Relaxed structures from a DFT study of Ga on Hf's site near the interface of amorphous HfO2 on amorphous In3GaZn2O8

They can include metastable forms and reference structures, such as a clean host or a free molecule. Learned potentials proposed many of the starting structures, and made any amorphous part.

A periodic cell (Ga11Hf39In30O160Zn20, net moment 1 μB), relaxed in r2SCAN:
260
Lattice="11 0 0 0 11 0 0 0 26.6804" pbc="T T T"
O 4.282 5.715 0.317
In 1.689 9.224 0.257
O 5.034 10.986 0.514
O 3.444 8.241 0.722
Ga 0.864 4.048 0.762
In 9.592 1.81 0.936
O 10.493 5.344 0.88
Zn 5.027 1.849 1.071
O 0.357 7.767 1.121
O 6.984 5.274 1.407
Zn 6.891 7.359 1.373
O 7.381 9.583 1.45
O 8.838 7.306 1.63
In 9.595 9.353 1.786
O 0.574 2.599 1.947
O 0.692 10.189 1.908
In 1.856 0.932 2.028
O 1.924 5.033 2.002
In 4.853 9.475 1.951
In 3.637 6.483 2.111
Zn 7.195 0.383 2.188
In 8.86 5.223 2.328
O 3.552 2.138 2.422
Zn 5.894 4.085 2.4
Ga 0.705 6.439 2.392
O 9.208 0.368 2.464
O 6.399 2.239 2.491
O 5.373 7.575 2.744
O 9.116 3.16 2.757
O 3.125 10.385 2.945
Zn 3.018 3.773 3.312
O 2.088 7.315 3.292
O 4.593 4.989 3.456
O 5.792 10.684 3.522
O 10.497 5.868 3.656
In 1.528 9.226 3.708
Zn 4.257 0.835 3.819
Zn 7.707 2.393 3.948
O 10.254 9.064 3.889
In 10.978 3.381 3.978
O 0.688 1.247 4.25
O 7.882 5.599 4.236
In 9.936 0.107 4.497
In 5.768 6.55 4.646
In 9.226 7.348 4.651
O 1.848 3.903 4.814
O 8.002 0.672 4.946
O 7.271 8.071 4.886
In 6.639 9.929 5.31
O 3.5 1.336 5.471
O 9.787 3.638 5.646
O 7.041 3.08 5.67
O 3.833 6.898 5.669
O 1.848 9.286 5.764
Ga 8.081 4.631 5.851
In 1.537 1.167 6.214
In 2.606 5.251 6.213
O 4.743 9.704 6.328
O 6.308 5.495 6.366
O 10.654 0.041 6.51
O 9.898 7.92 6.538
Ga 3.358 8.457 6.521
Ga 4.258 0.411 6.886
In 7.631 1.421 6.949
Zn 5.495 3.586 6.87
Zn 0.305 9.17 6.962
O 7.452 10.348 7.207
O 5.567 1.567 7.417
O 8.813 5.307 7.446
O 3.818 4.225 7.506
O 1.014 5.525 7.473
In 10.572 3.974 7.664
O 2.736 0.312 7.894
O 0.85 2.254 7.917
Ga 9.152 7.045 7.933
O 9.068 2.32 8.092
Zn 6.378 6.061 8.171
O 2.861 8.089 8.268
In 10.317 0.579 8.556
O 6.338 4.081 8.811
O 7.548 7.553 8.757
O 0.5 9.76 8.848
Zn 1.48 6.722 8.962
In 7.034 9.676 9.1
Zn 2.15 1.94 9.334
O 10.424 7.019 9.282
Zn 5.419 1.305 9.417
In 2.644 9.802 9.509
In 4.319 4.47 9.553
O 4.978 10.373 9.614
O 7.284 1.191 9.735
O 9.061 10.029 9.734
In 8.013 3.342 9.768
O 10.041 4.239 9.802
O 5.283 6.441 9.825
O 3.996 2.449 9.886
O 2.658 5.651 10.239
Ga 10.52 8.796 10.244
O 10.432 1.207 10.514
O 2.322 0.458 10.735
O 1.361 8.031 10.697
Ga 9.805 5.904 10.779
In 7.016 7.067 11.008
In 3.762 7.215 11.089
O 1.667 2.973 11.188
O 8.011 5.257 11.188
O 6.682 9.112 11.195
In 8.542 0.548 11.268
O 9.178 7.657 11.328
In 10.616 3.038 11.585
O 3.559 9.168 11.626
Ga 5.17 10.137 11.583
Zn 0.764 0.388 11.825
O 8.502 2.685 11.791
In 3.568 1.933 11.921
O 4.08 4.083 12.107
In 2.048 4.796 12.117
O 10.81 9.695 12.063
O 5.455 0.918 12.24
O 10.88 5.247 12.182
O 5.39 6.787 12.542
In 1.359 8.368 12.776
Zn 8.072 4.212 12.925
O 10.853 1.524 13.144
In 9.141 8.782 13.1
O 8.144 10.72 13.111
O 2.573 6.602 13.199
Ga 5.007 5.122 13.271
O 2.661 1.02 13.584
O 5.255 9.885 13.679
O 6.44 4.175 13.865
O 10.724 7.519 13.878
O 1.241 3.938 13.973
Zn 5.893 8.066 13.991
O 7.738 7.665 14.061
Hf 6.363 0.504 14.214
Zn 3.421 10.375 14.326
O 9.249 4.557 14.437
Hf 10.992 5.606 14.375
Zn 9.771 0.711 14.63
Hf 1.214 2.029 14.685
O 2.255 8.804 14.658
O 4.313 5.335 15.002
O 5.245 2.019 15.132
Hf 3.135 7.02 15.331
O 0.476 10.948 15.344
O 8.051 0.691 15.394
Zn 8.28 6.74 15.611
O 10.463 2.401 15.677
O 4.888 8.025 15.667
Hf 5.811 3.996 15.835
O 1.48 5.954 15.831
O 2.459 2.406 16.249
O 5.862 10.826 16.161
O 9.985 5.956 16.293
O 3.135 10.764 16.271
Hf 9.366 3.847 16.437
O 7.501 2.982 16.525
O 6.87 5.595 16.454
Hf 1.378 9.777 16.65
Hf 4.331 1.273 16.857
O 7.613 8.072 17.003
Hf 5.774 9.043 17.172
Hf 7.784 1.023 17.35
O 2.516 7.881 17.267
O 10.8 8.36 17.321
O 4.612 3.474 17.371
O 0.149 4.104 17.625
O 9.474 10.802 17.64
Hf 0.676 6.492 17.666
Hf 2.053 3.357 17.943
O 5.948 1.335 18.319
O 9.239 2.193 18.293
O 8.636 4.753 18.269
Hf 9.047 8.904 18.276
Hf 6.952 6.229 18.375
O 5.292 7.471 18.437
O 4.465 9.958 18.53
O 7.214 10.1 18.506
O 1.293 10.7 18.454
O 3.382 1.895 18.688
O 2.186 5.249 18.697
O 0.931 2.143 19.139
Hf 10.499 0.624 19.238
O 6.02 4.859 19.293
O 10.65 5.876 19.397
O 8.376 7.288 19.422
Hf 3.538 8.19 19.362
Hf 5.282 3.029 19.477
Hf 10.091 3.736 19.552
O 1.436 7.748 19.652
O 9.995 9.57 19.951
Hf 2.52 0.676 20.084
Hf 5.9 10.676 20.059
O 6.901 2.604 20.519
Hf 1.464 5.817 20.639
O 4.575 1.064 20.733
O 9.854 1.994 20.747
O 3.562 6.627 20.654
O 2.696 9.697 20.714
O 8.866 4.697 20.893
Ga 9.299 6.515 20.911
O 5.064 9.031 20.912
O 0.644 0.196 20.998
O 0.587 3.976 21.006
O 4.251 3.704 21.108
Hf 0.651 9.066 21.165
O 7.35 10.601 21.375
O 2.338 1.891 21.729
O 10.995 6.99 21.734
Hf 0.367 2.11 22.115
Hf 7.575 3.612 22.077
O 8.192 7.465 22.123
Hf 4.329 5.49 22.203
O 6.322 5.248 22.29
O 2.184 5.656 22.524
Hf 3.866 9.105 22.594
Hf 8.232 9.423 22.625
Hf 4.194 2.144 22.654
O 1.918 8.518 22.774
O 10.245 9.406 22.772
O 4.185 0.006 23.099
O 6.225 2.414 23.285
O 8.947 2.513 23.337
O 4.758 7.346 23.284
O 8.519 5.066 23.424
O 3.978 4.038 23.596
O 0.633 0.641 23.738
O 0.51 3.213 23.828
Hf 7.19 6.543 23.777
Hf 1.271 6.856 23.829
O 7.238 8.624 24.195
O 8.597 10.85 24.243
O 3.267 1.819 24.573
Hf 9.771 4.052 24.59
Hf 7.532 1.658 24.692
Hf 10.492 10.227 24.688
O 10.795 5.89 24.838
O 3.691 9.17 24.841
O 6.123 0.155 24.911
O 5.684 5.708 24.982
O 2.715 6.304 25.046
O 0.561 8.477 25.224
Hf 4.127 0.077 25.258
Hf 1.228 1.83 25.307
Hf 3.904 4.258 25.589
O 8.242 6.385 25.618
Hf 4.426 7.339 25.584
O 8.145 3.36 25.677
Hf 7.277 9.827 26.036
O 10.84 0.517 26.206
O 10.68 3.042 26.229
Zn 6.855 4.692 26.248
O 9.278 9.118 26.216
O 2.21 3.467 26.314
Hf 9.959 7.068 26.349
O 5.33 3.114 26.352
O 2.376 0.288 26.502
O 5.995 8.256 26.509
O 7.916 0.852 26.656

A periodic cell (Ga11Hf39In30O160Zn20, net moment 1 μB), relaxed in r2SCAN:
260
Lattice="11 0 0 0 11 0 0 0 26.6804" pbc="T T T"
O 4.278 5.728 0.327
In 1.686 9.237 0.254
O 5.036 10.999 0.518
O 3.438 8.253 0.731
Ga 0.866 4.063 0.76
In 9.595 1.825 0.932
O 10.494 5.36 0.878
Zn 5.03 1.863 1.068
O 0.354 7.784 1.125
O 6.985 5.287 1.405
Zn 6.895 7.37 1.364
O 7.378 9.592 1.455
O 8.84 7.321 1.647
In 9.595 9.368 1.787
O 0.576 2.611 1.945
In 4.859 9.483 1.949
O 0.693 10.204 1.91
In 1.862 0.942 2.01
O 1.922 5.045 2.006
In 3.635 6.497 2.12
Zn 7.195 0.398 2.177
In 8.862 5.232 2.324
O 3.554 2.15 2.417
Zn 5.892 4.098 2.392
Ga 0.702 6.451 2.391
O 9.209 0.382 2.463
O 6.396 2.252 2.495
O 5.375 7.584 2.746
O 9.117 3.17 2.755
O 3.128 10.397 2.941
Zn 3.017 3.784 3.305
O 2.083 7.324 3.3
O 4.593 4.997 3.458
O 5.795 10.697 3.521
O 10.499 5.872 3.656
In 1.532 9.239 3.705
Zn 4.259 0.848 3.81
Zn 7.709 2.398 3.944
O 10.259 9.076 3.892
In 10.98 3.391 3.971
O 7.885 5.604 4.235
O 0.687 1.26 4.252
In 9.939 0.118 4.493
In 5.774 6.555 4.641
In 9.229 7.357 4.641
O 1.851 3.902 4.813
O 8.006 0.679 4.947
O 7.275 8.075 4.892
In 6.642 9.936 5.301
O 3.501 1.339 5.467
O 9.792 3.643 5.643
O 7.048 3.082 5.67
O 3.839 6.899 5.669
Ga 8.087 4.635 5.847
O 1.854 9.29 5.765
In 1.541 1.174 6.208
In 2.611 5.254 6.202
O 4.748 9.703 6.329
O 6.31 5.495 6.36
O 10.662 0.041 6.509
O 9.903 7.914 6.536
Ga 3.362 8.457 6.52
Ga 4.261 0.411 6.875
In 7.637 1.423 6.948
Zn 5.497 3.586 6.856
Zn 0.307 9.169 6.955
O 7.459 10.348 7.2
O 5.569 1.567 7.405
O 3.82 4.223 7.497
O 8.812 5.3 7.451
O 1.021 5.522 7.469
In 10.578 3.973 7.656
O 2.744 0.316 7.894
O 0.856 2.253 7.919
Ga 9.159 7.038 7.928
O 9.08 2.319 8.09
Zn 6.379 6.061 8.161
O 2.868 8.085 8.272
In 10.328 0.577 8.55
O 6.34 4.082 8.807
O 7.554 7.546 8.756
O 0.511 9.755 8.849
Zn 1.483 6.715 8.957
In 7.039 9.665 9.084
Zn 2.159 1.935 9.329
O 10.43 7.01 9.277
Zn 5.421 1.303 9.398
In 4.319 4.47 9.539
In 2.657 9.804 9.502
O 4.991 10.369 9.602
O 7.287 1.196 9.71
O 9.068 10.023 9.724
In 8.018 3.349 9.756
O 10.049 4.237 9.798
O 5.283 6.439 9.813
O 4.003 2.449 9.878
O 2.655 5.639 10.242
Ga 10.527 8.787 10.234
O 10.439 1.193 10.516
O 2.333 0.456 10.736
O 1.358 8.015 10.703
Ga 9.815 5.897 10.782
In 7.017 7.059 10.997
In 3.757 7.212 11.073
In 8.528 0.544 11.241
O 1.673 2.957 11.194
O 8.019 5.254 11.198
O 6.697 9.11 11.191
O 9.187 7.653 11.315
In 10.62 3.032 11.573
O 3.573 9.163 11.606
Ga 5.179 10.133 11.568
Zn 0.765 0.375 11.808
O 8.509 2.676 11.774
In 3.592 1.93 11.911
O 4.071 4.076 12.116
In 2.044 4.784 12.126
O 10.819 9.687 12.079
O 5.467 0.905 12.23
O 10.874 5.219 12.195
O 5.388 6.783 12.525
In 1.335 8.324 12.782
Zn 8.081 4.186 12.925
In 9.138 8.77 13.081
O 8.176 10.73 13.095
O 10.852 1.523 13.153
O 2.579 6.589 13.209
Ga 5.004 5.126 13.265
O 2.675 1.006 13.574
O 5.254 9.882 13.679
O 6.429 4.145 13.821
O 10.7 7.462 13.873
O 1.243 3.897 13.979
O 7.721 7.673 14.039
Zn 5.87 8.056 13.977
Hf 6.353 0.488 14.239
Zn 3.431 10.344 14.346
Hf 10.986 5.547 14.413
Zn 9.72 0.675 14.535
O 9.271 4.425 14.461
Hf 1.268 1.968 14.664
O 2.215 8.812 14.654
O 4.343 5.351 15.009
O 5.196 1.99 15.096
Hf 3.118 7.021 15.337
O 0.451 0.069 15.412
O 8.059 0.54 15.408
O 10.332 2.499 15.588
Zn 8.302 6.81 15.596
O 4.875 8.028 15.652
Hf 5.814 3.948 15.794
O 1.48 5.926 15.842
O 5.833 10.826 16.179
O 2.411 2.418 16.259
O 9.964 5.981 16.267
O 3.1 10.784 16.265
O 7.44 2.852 16.446
O 7.051 5.452 16.407
Hf 9.164 3.967 16.586
Hf 1.361 9.788 16.686
Hf 4.338 1.263 16.883
O 7.612 8.013 17.027
O 2.484 7.902 17.24
Hf 5.779 9 17.189
Hf 7.782 0.981 17.345
O 4.645 3.43 17.337
O 10.785 8.366 17.326
O 0.093 4.094 17.606
Hf 0.663 6.504 17.677
O 9.477 10.778 17.665
Hf 1.997 3.362 17.953
O 9.27 2.185 18.208
Hf 9.035 8.89 18.314
O 5.956 1.319 18.353
O 8.56 4.717 18.362
Hf 7.041 6.128 18.376
O 5.286 7.458 18.416
O 4.463 9.963 18.519
O 7.208 10.071 18.496
O 1.294 10.692 18.469
O 3.375 1.916 18.692
O 2.177 5.249 18.683
O 0.928 2.13 19.143
Hf 10.488 0.636 19.245
O 5.88 4.927 19.281
O 10.692 5.905 19.421
Hf 3.57 8.191 19.383
Hf 5.28 3.066 19.472
Hf 10.014 3.786 19.545
O 8.357 7.296 19.465
O 1.463 7.772 19.654
O 9.999 9.564 19.969
Hf 5.888 10.684 20.047
Hf 2.517 0.7 20.098
O 6.916 2.687 20.502
Hf 1.462 5.824 20.635
O 4.575 1.072 20.742
O 9.822 2.014 20.718
O 3.558 6.626 20.662
O 2.7 9.726 20.733
Ga 9.314 6.554 20.937
O 5.054 9.029 20.904
O 0.631 0.219 21.003
O 0.576 3.982 20.993
O 8.888 4.743 20.963
O 4.251 3.702 21.126
Hf 0.666 9.082 21.17
O 7.348 10.61 21.354
O 2.329 1.907 21.741
O 0.01 7.018 21.752
Hf 0.348 2.144 22.096
Hf 7.564 3.649 22.097
Hf 4.325 5.496 22.203
O 8.207 7.489 22.159
O 6.318 5.285 22.29
O 2.178 5.663 22.531
Hf 3.866 9.12 22.603
Hf 8.233 9.452 22.628
Hf 4.192 2.156 22.658
O 1.923 8.536 22.788
O 10.245 9.43 22.777
O 4.193 0.017 23.107
O 6.228 2.431 23.287
O 8.952 2.534 23.336
O 4.761 7.362 23.295
O 8.475 5.077 23.482
O 3.979 4.05 23.605
O 0.628 0.661 23.737
O 0.512 3.231 23.82
Hf 7.169 6.58 23.79
Hf 1.265 6.868 23.824
O 7.223 8.664 24.196
O 8.597 10.876 24.245
O 3.266 1.829 24.576
Hf 9.776 4.062 24.591
Hf 7.533 1.677 24.698
Hf 10.494 10.247 24.686
O 10.778 5.91 24.834
O 6.123 0.181 24.919
O 3.684 9.186 24.852
O 5.675 5.721 24.994
O 2.707 6.321 25.052
O 0.554 8.493 25.227
Hf 4.128 0.092 25.263
Hf 1.229 1.847 25.297
Hf 3.908 4.273 25.595
O 8.221 6.44 25.64
Hf 4.413 7.352 25.593
O 8.156 3.368 25.696
Hf 7.273 9.844 26.039
O 10.842 0.538 26.208
O 10.686 3.06 26.226
Zn 6.866 4.711 26.243
O 9.276 9.142 26.222
O 2.214 3.48 26.316
Hf 9.956 7.089 26.349
O 5.338 3.127 26.352
O 2.376 0.302 26.506
O 5.985 8.276 26.514
O 7.913 0.864 26.665

A periodic cell (Ga11Hf39In30O160Zn20, charge +1), relaxed in r2SCAN:
260
Lattice="11 0 0 0 11 0 0 0 26.6804" pbc="T T T"
O 7.891 0.835 0.028
In 1.681 9.229 0.248
O 4.282 5.718 0.325
O 5.028 0.004 0.531
O 3.429 8.244 0.727
Ga 0.87 4.061 0.761
In 9.6 1.823 0.938
O 10.489 5.358 0.883
Zn 4.991 1.872 1.065
O 0.336 7.787 1.136
O 6.988 5.311 1.405
Zn 6.904 7.392 1.384
O 7.384 9.559 1.454
O 8.833 7.323 1.667
In 9.619 9.368 1.78
In 4.819 9.479 1.945
O 0.697 10.205 1.911
In 1.856 0.944 2.018
O 0.57 2.612 1.952
O 1.919 5.047 2.007
Zn 7.168 0.407 2.077
In 3.631 6.491 2.113
In 8.862 5.223 2.335
O 3.545 2.152 2.425
Zn 5.886 4.104 2.361
Ga 0.699 6.451 2.399
O 9.179 0.371 2.46
O 6.391 2.254 2.484
O 5.37 7.589 2.741
O 9.107 3.163 2.769
O 3.123 10.402 2.957
Zn 3.017 3.787 3.316
O 2.083 7.328 3.296
O 4.599 4.995 3.452
O 5.807 10.709 3.474
O 10.488 5.879 3.659
In 1.521 9.24 3.711
Zn 4.262 0.847 3.815
Zn 7.683 2.38 3.946
O 10.25 9.083 3.89
In 10.982 3.382 3.978
O 7.875 5.605 4.247
O 0.678 1.255 4.252
In 9.922 0.12 4.499
In 5.764 6.554 4.639
In 9.218 7.367 4.642
O 1.847 3.925 4.814
O 7.258 8.074 4.9
O 7.991 0.688 4.962
In 6.632 9.946 5.282
O 3.501 1.358 5.464
O 7.056 3.084 5.692
O 9.8 3.648 5.652
O 3.838 6.916 5.663
Ga 8.108 4.63 5.846
O 1.841 9.311 5.764
In 1.535 1.155 6.211
In 2.615 5.27 6.204
O 4.733 9.731 6.291
O 6.287 5.478 6.37
O 10.641 0.051 6.515
O 9.901 7.921 6.53
Ga 3.354 8.478 6.512
Ga 4.259 0.431 6.878
Zn 5.512 3.599 6.861
In 7.641 1.415 6.981
Zn 0.296 9.181 6.964
O 7.418 10.351 7.198
O 5.56 1.603 7.408
O 8.808 5.312 7.444
O 3.841 4.241 7.494
O 1.036 5.528 7.485
In 10.584 3.981 7.671
O 2.74 0.319 7.888
O 0.86 2.26 7.916
Ga 9.151 7.053 7.926
O 9.088 2.331 8.099
Zn 6.376 6.069 8.175
O 2.855 8.099 8.255
In 10.342 0.595 8.571
O 7.546 7.556 8.747
O 6.335 4.092 8.803
O 0.505 9.769 8.85
Zn 1.478 6.739 8.975
In 7.03 9.674 9.092
Zn 2.148 1.939 9.338
O 10.422 7.029 9.271
Zn 5.417 1.319 9.419
In 2.65 9.805 9.504
In 4.319 4.478 9.563
O 4.977 10.39 9.59
O 7.287 1.216 9.696
O 9.06 10.049 9.725
In 8.019 3.376 9.756
O 10.053 4.255 9.795
O 5.284 6.44 9.827
O 3.989 2.457 9.88
O 2.651 5.658 10.236
Ga 10.52 8.815 10.248
O 10.452 1.206 10.544
O 2.314 0.464 10.726
O 1.333 8.022 10.697
Ga 9.817 5.925 10.779
In 7.022 7.076 11.013
In 3.771 7.203 11.113
In 8.528 0.574 11.248
O 1.661 2.965 11.199
O 8.024 5.275 11.177
O 6.661 9.113 11.171
O 9.189 7.686 11.324
In 10.609 3.057 11.589
O 3.549 9.168 11.584
Ga 5.156 10.142 11.567
O 8.499 2.705 11.768
Zn 0.793 0.424 11.879
In 3.576 1.944 11.925
O 4.07 4.094 12.089
In 2.038 4.8 12.12
O 10.837 9.719 12.084
O 5.442 0.911 12.222
O 10.875 5.247 12.183
O 5.408 6.781 12.54
In 1.353 8.351 12.784
Zn 8.072 4.226 12.918
In 9.155 8.811 13.104
O 8.107 10.724 13.061
O 10.806 1.54 13.175
O 2.608 6.609 13.176
Ga 5.003 5.12 13.266
O 2.59 1.002 13.541
O 5.224 9.882 13.67
O 6.415 4.115 13.804
O 10.719 7.502 13.875
O 1.231 3.931 13.965
O 7.739 7.697 14.043
Zn 5.889 8.071 13.981
Hf 6.362 0.463 14.228
Zn 3.398 10.384 14.334
O 9.207 4.59 14.444
Hf 10.978 5.588 14.4
Zn 9.758 0.752 14.666
Hf 1.214 2.03 14.717
O 2.248 8.798 14.661
O 4.334 5.325 15.003
O 5.204 1.967 15.091
Hf 3.144 7.015 15.338
O 0.485 0.004 15.382
O 8.07 0.488 15.41
Zn 8.3 6.742 15.565
O 10.41 2.465 15.662
O 4.904 8.006 15.656
Hf 5.829 3.934 15.786
O 1.491 5.941 15.829
O 5.853 10.803 16.179
O 2.453 2.423 16.253
O 9.996 5.966 16.294
O 3.121 10.776 16.27
O 7.483 2.84 16.412
O 6.993 5.47 16.403
Hf 9.243 3.909 16.506
Hf 1.375 9.777 16.668
Hf 4.359 1.245 16.872
O 7.638 7.989 17.018
Hf 5.808 8.974 17.187
Hf 7.796 0.963 17.347
O 2.527 7.873 17.261
O 10.816 8.353 17.322
O 4.686 3.413 17.352
O 0.118 4.072 17.626
Hf 0.683 6.495 17.665
O 9.498 10.761 17.655
Hf 2.015 3.333 17.962
O 9.242 2.145 18.274
O 8.59 4.686 18.313
Hf 9.056 8.869 18.291
O 5.973 1.296 18.353
Hf 7.066 6.108 18.361
O 5.312 7.426 18.421
O 4.484 9.928 18.523
O 7.231 10.052 18.496
O 1.306 10.674 18.471
O 3.39 1.891 18.69
O 2.189 5.221 18.686
O 0.935 2.103 19.15
Hf 10.492 0.609 19.252
O 5.945 4.884 19.307
O 10.693 5.878 19.409
Hf 3.576 8.16 19.352
Hf 5.283 3.028 19.467
Hf 10.015 3.751 19.535
O 8.38 7.276 19.45
O 1.462 7.741 19.652
O 10.006 9.542 19.966
Hf 5.904 10.655 20.043
Hf 2.526 0.663 20.081
O 6.919 2.655 20.515
Hf 1.469 5.798 20.629
O 4.594 1.052 20.737
O 9.839 1.991 20.744
O 3.565 6.601 20.65
O 2.715 9.688 20.721
O 8.881 4.721 20.947
Ga 9.318 6.534 20.924
O 5.077 9.01 20.916
O 0.649 0.19 21.007
O 0.582 3.962 20.991
O 4.255 3.684 21.117
Hf 0.673 9.059 21.159
O 7.368 10.605 21.352
O 2.348 1.882 21.728
O 0.012 6.992 21.747
Hf 0.375 2.125 22.087
Hf 7.574 3.63 22.1
O 8.209 7.471 22.15
Hf 4.33 5.476 22.19
O 6.324 5.262 22.293
O 2.187 5.642 22.528
Hf 4.194 2.136 22.649
Hf 3.874 9.102 22.59
Hf 8.239 9.435 22.617
O 1.927 8.515 22.785
O 10.247 9.416 22.778
O 4.194 0 23.108
O 6.231 2.414 23.297
O 4.764 7.341 23.295
O 8.935 2.516 23.36
O 8.484 5.061 23.483
O 3.987 4.032 23.599
O 0.64 0.642 23.744
O 0.508 3.21 23.821
Hf 7.17 6.561 23.774
Hf 1.27 6.849 23.812
O 7.22 8.644 24.189
O 8.588 10.857 24.264
O 3.27 1.818 24.579
Hf 9.78 4.041 24.596
Hf 7.521 1.67 24.707
Hf 10.497 10.236 24.68
O 10.785 5.893 24.834
O 6.122 0.162 24.928
O 3.688 9.169 24.853
O 5.683 5.709 24.994
O 2.713 6.303 25.05
O 0.552 8.475 25.228
Hf 4.125 0.076 25.259
Hf 1.232 1.836 25.3
Hf 3.91 4.261 25.587
O 8.226 6.43 25.638
Hf 4.414 7.336 25.58
O 8.163 3.346 25.724
Hf 7.281 9.811 26.004
O 10.831 0.533 26.211
O 10.694 3.056 26.234
Zn 6.881 4.717 26.241
O 9.28 9.126 26.226
O 2.22 3.468 26.323
Hf 9.966 7.073 26.338
O 5.348 3.128 26.358
O 2.373 0.29 26.508
O 5.988 8.269 26.52
